- AsSeCl [P3m1]: RPA@r2SCAN ΔE_f -0.37 eV/atom
- Cd2HfO4 [C2/m], +0.75% biaxial strain in the (001) plane: HSE volume per atom 14.3 Å^3/atom
- rhombohedral VFe₂Ni [R3̄m, No. 166], on the lattice of MnFe2Ni: optB86b-vdW near-Fermi-level density of states (DOS, window half-width ≈ 0.2 eV) 1.326 states/eV per atom, ⟨v_F⟩ 2.344 10⁵ m/s, spin polarisation near the Fermi level -33.87 %, highest spin magnetic moment among all atomic sites 2.163 μ_B
- tetragonal NbZrN [P4/nmm, No. 129]: GGA-PBEsol ΔE_f -0.92 eV/atom
- Na4SrP2 [R-3m]: TASK hole effective mass (harmonic mean over directions) 0.893 m_e
- trigonal ScAgSe₂ [P3̄m1, No. 164], at 3 GPa: GGA-PBEsol dilatation ΔV/V -3.574 %
- orthorhombic BeCd₂S₂Se [Imm2, No. 44]: PET-OMAD-S (machine-learned potential) volume per atom 21.8 Å^3/atom
- rhombohedral In₃Al₂AsSb₄ [R3m, No. 160], +2% biaxial strain in the (10-10) plane, other dimensions held: r²SCAN theoretical energy gap 0.00 eV
- trigonal Ba₃O₂Se [P3̄m1, No. 164]: HSE density 5.695 g cm⁻³, mean nearest-neighbour distance 2.889 Å, unit-cell edge length a 4.134 Å, c-axis length 10.30 Å, mean Se-site bond distance (CN = 6) 3.183 Å
- monoclinic Si₄GeSn₃ [Cm, No. 8], -3% uniaxial strain along [100]: r²SCAN volume per atom 25.1 Å^3/atom
- monoclinic Si₃Ge [C2/m, No. 12]: GFN1-xTB (tight binding) volume per atom 22.6 Å^3/atom
- tetragonal Sr₂MgZnN [P4/mmm, No. 123]: MACE-MPA-0 (machine-learned potential) bulk modulus 39 GPa